1. non-crystalline In–Ga–Zn oxide with [In]:[Ga]:[Zn] = 3:1:1, 12 non-hydroxyl O atoms (those within 4 Å of the defect) at interstitial H (charge +1; as a hydroxyl; nearest metals In at 2.6 Å, Ga at 2.7 Å, In at 2.7 Å, In at 2.9 Å and In at 3.0 Å): r2SCAN meta-GGA (remark: not checked against measurements; a learned potential made the glass; without the cell's charged background, about 0.2 eV higher per unit of positive charge) mean initial-state O 1s binding-energy shift (relative to the same atoms without the defect) 0.22 eV
2. hydroxylated α-Al2O3 (0001) facet with bridge-bonded OH at a surface concentration of 15.3/nm², N atom (in a molecule with no bond to the surface; bonded to H, C and Si; donating an H bond to O) of intact adsorbed SiH2(NHtBu)2, coverage 0.73 × 10¹⁴ cm⁻²: r2SCAN+rVV10 bond length N-H 1.02 Å, bond length N-C 1.47 Å, bond length N-Si 1.70 Å, hydrogen-bond length from H to its acceptor (donated to O) 1.99 Å, height above the adsorbate-free surface's top heavy atom 3.0 Å